First-principles data

| Crystal | Symmetry | Case | measured | Functional | Result |
|---|---|---|---|---|---|
| GdAg7TiV7O8F32 | P1 | - | - | DFT-HSE06 | calculated E_gap 1.89 eV |
| Cu2ZnHfS4(001) surface | I-42m | - | - | the study of adsorption in HSE06+D4 (starting from r²SCAN's structures) | hydrogen adsorption energy E_ads at the HSE06-D4 level 1.29 eV |
| Mg5PtV12O36 | P-1 | - | - | DFT-r2SCAN | compression modulus 64 GPa |
| HgBeTe2 | I-42d | H_i | - | r²SCAN+rVV10, against HSE06's band edges | E_f(H_i⁺, E_F = E_VBM) 1.12 eV |
| Ca12NiCu11As12 | P-62m | - | - | DFT-HSE06 | heat of formation -0.93 eV atom⁻¹ |
| NaZn2AlO4 | Pmn21 | - | - | DFT-HSE06 | average volume per atom 12.0 Å³/atom |
| ZnSc3InGa4TiO15 | C2 | - | - | DFT-r2SCAN | modulus of elasticity in shear 65 GPa; Young's modulus E 170 GPa |
| LaMg2Ru3Si3 | P4/nmm | - | - | DFT-r2SCAN | volumetric mass density 5.73 g/cm³; E_compound − E_competing phases 77 meV/atom; atomization energy per atom 5.09 eV atom⁻¹; density of states at the Fermi level 0.39 per eV per atom |
| Mg3In4(010) surface | Cmmm | - | - | r²SCAN+rVV10 | surface formation energy 0.72 J m-2 |
| Ta2C (ditantalum carbide) | P-3m1 | (0001) surface | - | DFT-r2SCAN | surface formation energy 2.74 J m-2 |
| Ba7SrBi4Rh3IrO20 | P1 | - | - | DFT-HSE06 | calculated E_gap 1.06 eV |
| Ni4Th3O4 | I4/mmm | - | - | DFT-r2SCAN | calculated E_gap 0.00 eV |
| K3BiO3 | I-43m | - | - | BEEF-vdW | heat of formation -1.44 eV atom⁻¹ |
| ZnIn2S4 (zinc thioindate) | I-4 | - | ZnIn2S4 ((III)a layered polytype, R3m): density 4.38 g/cm³ | r²SCAN+rVV10 | volumetric mass density 4.25 g/cm³; E_compound − E_competing phases 30 meV/atom; atomization energy per atom 3.56 eV atom⁻¹ |
| Ni3Te4 | P-3m1 | (0001) surface, slab: large | - | DFT-r2SCAN | oxygen adsorption energy calculated with the r²SCAN functional 1.71 eV; r²SCAN adsorption energy of OOH 4.49 eV; r2SCAN adsorption energy of O relative to that of OOH -2.77 eV |
| zinc-blende beryllium polonide | - | - | - | G0W0 from r²SCAN | calculated G₀W₀ gap 2.64 eV |